Computed values

BEEF-vdW gives Cd6ZnTe7 in R3m a hole effective mass (harmonic mean over directions) of 0.167 m₀.
mBEEF gives SrYAgSe3 in C2/m a hole effective mass (harmonic mean over directions) of 0.431 m₀.
r²SCAN predicts that Ca2Sb2O7 (calcium pyroantimonate) in C2/m has a hole effective mass (harmonic mean over directions) of 2.398 m₀.
HLE16 gives Cu2GaBSe4 in I-4 a hole effective mass (harmonic mean over directions) of 0.580 m₀.
r²SCAN predicts that KBa2AgBr6 in R3 (remark: doubtful) has a hole effective mass (harmonic mean over directions) of 5.077 m₀.
r²SCAN predicts that BaCuAgSnS3Se in P1 has a hole effective mass (harmonic mean over directions) of 0.768 m₀ and a Γ-point frequency of the computational cell's topmost phonon branch of 356.7 cm-1.
TM gives Ba2InBiO6 in R-3 a hole effective mass (harmonic mean over directions) of 1.776 m₀.
GGA-PBEsol predicts that SrLu2S2H4 in I4/mmm (remark: doubtful: the gap is so narrow that the bands may be inverted) has a hole effective mass (harmonic mean over directions) of 0.471 m₀.
r²SCAN predicts that B7NP6 in I-4m2 has a hole effective mass (harmonic mean over directions) of 0.303 m₀.
r²SCAN+rVV10 gives KCu2VO4 in I-42m a hole effective mass (harmonic mean over directions) of 1.003 m₀.
PBEsol+D3 predicts that Zn5STe4 in Imm2 has a hole effective mass (harmonic mean over directions) of 0.365 m₀.
TASK gives Al2BP2As in P3m1 a hole effective mass (harmonic mean over directions) of 0.281 m₀.
HLE17 gives KNa2BiO4 in I-42m a hole effective mass (harmonic mean over directions) of 2.323 m₀.
r²SCAN+D3(BJ) predicts that MgAl2Te4 in R-3m has a hole effective mass (harmonic mean over directions) of 1.432 m₀.
r²SCAN+D3(BJ) predicts that SrCaGaSbO6 in I-4 (remark: doubtful) has a hole effective mass (harmonic mean over directions) of 1.447 m₀.
TASK predicts that LiZn2AlO4 in I-42m has a hole effective mass (harmonic mean over directions) of 1.228 m₀.
LDA predicts that Cs2HSeI in P21/m (remark: doubtful) has a hole effective mass (harmonic mean over directions) of 1.573 m₀.
GGA-PBEsol predicts that BiSbSiO5 in Cm (remark: doubtful) has a hole effective mass (harmonic mean over directions) of 3.201 m₀.
AM05 gives ZnTa2O6 in P42/mnm a hole effective mass (harmonic mean over directions) of 1.900 m₀.
WC predicts that GeHfO3 in R3m has a hole effective mass (harmonic mean over directions) of 1.414 m₀.
GGA-PBEsol predicts that Na4Hg4Te3Se in Cm has a hole effective mass (harmonic mean over directions) of 0.428 m₀, a Γ-point frequency of the computational cell's topmost phonon branch of 214.6 cm-1 and a formation energy referenced to the C2/m phases of NaHgSe and NaHgTe of 1.253 meV/atom.
LDA predicts that Sr2Bi2O7 in Imma (remark: doubtful: the gap is so narrow that the bands may be inverted) has a hole effective mass (harmonic mean over directions) of 1.774 m₀.
vdW-DF predicts that K2NaBr3 in Immm has a hole effective mass (harmonic mean over directions) of 1.443 m₀, a shear modulus (VRH average) of 9.77 GPa, an aggregate Young's modulus Y (VRH) of 24.86 GPa, a Γ-point frequency of the computational cell's topmost phonon branch of 162.2 cm-1, a polycrystalline Poisson's ratio ν (Hill average) of 0.273 and a longitudinal acoustic velocity (polycrystalline average) of 3.389 km/s.
r²SCAN+D3(BJ) predicts that YLuPBiO8 in I-4m2 (remark: doubtful) has a hole effective mass (harmonic mean over directions) of 6.364 m₀.
GGA-PBEsol gives Hf5GeN8 in R-3m a hole effective mass (harmonic mean over directions) of 0.604 m₀, a shear modulus (VRH average) of 80.95 GPa, an aggregate Young's modulus Y (VRH) of 215.8 GPa, a Γ-point frequency of the computational cell's topmost phonon branch of 819.4 cm-1, a formation energy referenced to the Fd-3m phases of Ge3N4 and Hf3N4 of 105.6 meV/atom and a polycrystalline Poisson's ratio ν (Hill average) of 0.333.
GGA-PBEsol predicts that B7P2As3Sb2 in R3m (remark: doubtful: the gap is so narrow that the bands may be inverted) has a hole effective mass (harmonic mean over directions) of 0.305 m₀.
MGGAC gives TlCdBiCl6 in P312 a hole effective mass (harmonic mean over directions) of 1.859 m₀.
r²SCAN predicts that Cs2TlInBr4 in P2/m (remark: doubtful) has a hole effective mass (harmonic mean over directions) of 1.466 m₀.
GGA-PBEsol gives GaAl4As3P2 in R3m a hole effective mass (harmonic mean over directions) of 0.261 m₀, a shear modulus (VRH average) of 42.73 GPa, an aggregate Young's modulus Y (VRH) of 108.2 GPa, a second-order elastic constant C11 of 141.8 GPa and a second-order elastic constant C12 of 48.43 GPa.
GGA-PBEsol gives Na2AgScCl6 in R-3 a hole effective mass (harmonic mean over directions) of 1.452 m₀, a shear modulus (VRH average) of 9.01 GPa, an aggregate Young's modulus Y (VRH) of 24.70 GPa, a second-order elastic constant C11 of 41.44 GPa, a second-order elastic constant C12 of 25.74 GPa and a second-order elastic constant C13 of 26.78 GPa.
r²SCAN+D3(BJ)-ATM predicts that ScAsS4 in P-1 (remark: doubtful) has a hole effective mass (harmonic mean over directions) of 1.581 m₀.
r²SCAN predicts that Cd3Zn2S4Se in R3m has a hole effective mass (harmonic mean over directions) of 0.427 m₀.